Formula & System & Theory & Remark & log10 of the equilibrium fractional coverage by the intact molecule at 250 °C, ignoring reactions \\
\hline
a-SiO2 (4.1 OH/nm²) & tris(methylcyclopentadienyl)yttrium adsorbed on a full inhibitor layer of (dimethylamino)trimethylsilane (bound by SiMe3(NMe2) + H* → SiC3H9* + C2H7N; 2.8 per nm²), 1.45 nm² supercell, gas pressure 10 Pa & transition-state theory on HSE06-D3(BJ)//r2SCAN+rVV10 & not checked against measurements; one patch of a glass that a learned potential made; the slab has a lower form; with estimated vibrations & -7.4 \\
bare Ru(0001) slab & bis(cyclopentadienyl)dimethylhafnium adsorbed on a full inhibitor layer of bis(dimethylamino)dimethylsilane (bound by SiMe2(NMe2)2 → SiC6H17N2* + ½ H2; 1.9 per nm²), less one molecule per cell,, 1.57 nm² supercell, gas pressure 10 Pa & transition-state theory on r2SCAN+rVV10 & not checked against measurements; with estimated vibrations & -0.2 \\
bare (100) face of TiN & tris(methylcyclopentadienyl)yttrium adsorbed on a full inhibitor layer of aniline (bound by aniline → C6H6N* + ½ H2; 4.5 per nm²), less one molecule per cell,, 1.78 nm² supercell, gas pressure 10 Pa & transition-state theory on r2SCAN+rVV10 & not checked against measurements; with estimated vibrations & -7.4 \\
bare W(110) slab & tricarbonyl(cycloheptatriene)molybdenum adsorbed on a full inhibitor layer of butanal (bound by butanal → C4H7O* + ½ H2; 4.0 per nm²), 1.48 nm² supercell, gas pressure 10 Pa & transition-state theory on rev-vdW-DF2//r2SCAN+rVV10 & not checked against measurements; with estimated vibrations & -10.6 \\
a-HfO2 (6.7 OH/nm²) & HfCl4 adsorbed on a full inhibitor layer of phenylphosphonic acid (bound by PhPO3H2 + OH* → PC6H5O3* + H* + H2O; 3.3 per nm²), less one molecule per cell,, 1.19 nm² supercell, gas pressure 10 Pa & transition-state theory on rev-vdW-DF2//r2SCAN+rVV10 & not checked against measurements; one patch of a glass that a learned potential made; with estimated vibrations & -1.7 \\
bare Rh(111) & HfCl4 adsorbed on a full inhibitor layer of aniline (bound by aniline → C6H6N* + ½ H2; 3.0 per nm²), less one molecule per cell,, 0.99 nm² cell, gas at 10 Pa & transition-state theory on rev-vdW-DF2//r2SCAN+rVV10 & not checked against measurements; its electronic state is in doubt; r2SCAN+rVV10's magnetism here may be an artefact; the inhibitors move aside, over an unknown barrier; with estimated vibrations & 0.0 \\
amorphous TiO2 with 4.1 OH per nm², carrying the product of O-H* + Ru(dmpd)2 → O-Ru(dmpd)* + Hdmpd & H2 adsorbed, 1.46 nm² cell, gas at 10 Pa & transition-state theory on rev-vdW-DF2//r2SCAN+rVV10 & not checked against measurements; one patch of a glass that a learned potential made; the precursor's own reaction is doubtful & -7.6 \\
β-Si3N4(0001) functionalized with Si-H (6.0 nm⁻²) and NH (6.0 nm⁻²) & MoCl5 adsorbed, 1.50 nm² supercell, gas pressure 10 Pa & transition-state theory on r2SCAN+rVV10 & not checked against measurements; includes a rearrangement of the surface; the adsorbed molecule has a nearly broken bond & -5.3 \\
bare Mo(110) & Mo(CO)6 adsorbed on a full inhibitor layer of hexafluoroacetylacetone (enol) (bound by Hhfac → C5HO2F6* + ½ H2; 2.6 per nm²), less one molecule per cell,, 1.54 nm² cell, gas at 10 Pa & transition-state theory on optB88-vdW//r2SCAN+rVV10 & not checked against measurements; with estimated vibrations & -5.6 \\
fully H-covered 4H-SiC(0001) with one adatom on each top Si site & bis(ethylbenzene)molybdenum adsorbed, 0.98 nm² supercell, gas pressure 10 Pa & transition-state theory on HSE06-D3(BJ)//r2SCAN+rVV10 & not checked against measurements; a structure isn't fully relaxed; crowded by its periodic images; on the hexagonally stacked one of this polytype's two terraces & -5.5 \\
bare Cu(111) & (cyclopentadienyl)trimethoxohafnium adsorbed on a full inhibitor layer of butanethiol (bound by BuSH → C4H9S* + ½ H2; 6.1 per nm²), less one molecule per cell,, 1.48 nm² cell, gas at 10 Pa & transition-state theory on optB88-vdW//r2SCAN+rVV10 & not checked against measurements; with estimated vibrations & -5.2 \\
wurtzite-type CoO(0001) surface with a bridging OH coverage of 5.7 nm⁻² (model of the native oxide of Co) & tricarbonyl(trimethylenemethane)ruthenium adsorbed on a full inhibitor layer of ethanol (bound by EtOH + OH* → C2H5O* + H2O; 5.7 per nm²), less one molecule per cell,, 1.40 nm² supercell, gas pressure 10 Pa & transition-state theory on rev-vdW-DF2//r2SCAN+rVV10 & not checked against measurements; this method nearly closes the oxide's gap; with estimated vibrations & -11.6 \\
native W oxide modelled as amorphous WO3 at an OH density of 4.1 nm⁻², after the reaction O-H* + MoOF4 → O-MoOF3* + HF & H2 adsorbed, 1.46 nm² supercell, gas pressure 10 Pa & transition-state theory on rev-vdW-DF2//r2SCAN+rVV10 & not checked against measurements; one patch of a glass that a learned potential made; the precursor's own reaction is doubtful & -6.5 \\